First-principles data

1. interstitial fluorine in amorphous indium gallium zinc oxide (In:Ga:Zn = 5:1:6), site-averaged: HSE06 (relaxed in HSE06) + transition-state theory with r²SCAN prefactors (remark: a learned potential made the glass; not checked against measurements; a lower hop is often missed; one hop doesn't show how mobile it is) log10 of the lowest-barrier hop's rate per second (charge -1, F moves to another place, at 100 °C) 0.6, log10 of the lowest-barrier hop's rate per second (charge -1, F moves to another place, at 250 °C) 4.2, log10 of the lowest-barrier hop's rate per second (charge -1, F moves to another place, at 400 °C) 6.1
2. interstitial H in amorphous In-Ga oxide (In:Ga = 1:2), mean over sites: HSE06 (relaxed in HSE06) + transition-state theory with r²SCAN prefactors (remark: a learned potential made the glass; not checked against measurements; in r2SCAN it would probably ionise first at some sites; leaves out hops that are too fast for the theory, which lowers the mean) log10 of the lowest-barrier hop's rate per second (charge -1, H moves among the metals, at 100 °C) 0.8
3. interstitial molecular N2 in amorphous InGaZnO4 quenched at 3 K/ps, averaged over sites lining the voids: DD-PBE0 + transition-state theory with r²SCAN prefactors (remark: a learned potential made the glass; not checked against measurements; a lower hop is often missed; one hop doesn't show how mobile it is) log10 of the lowest-barrier hop's rate per second (charge 0, N2 moves to another place, at 100 °C) -10.3, log10 of the lowest-barrier hop's rate per second (charge 0, N2 moves to another place, at 250 °C) -3.6, log10 of the lowest-barrier hop's rate per second (charge 0, N2 moves to another place, at 400 °C) 0.0
4. interstitial H in non-crystalline In-Mg oxide of metal ratio In:Mg = 5:1, site-averaged: HSE06 (relaxed in HSE06) + transition-state theory with r²SCAN prefactors (remark: a learned potential made the glass; not checked against measurements) log10 of the lowest-barrier hop's rate per second (charge +1, the proton moves to another O, at 100 °C) 5.8, log10 of the lowest-barrier hop's rate per second (charge +1, the proton moves to another O, at 250 °C) 7.8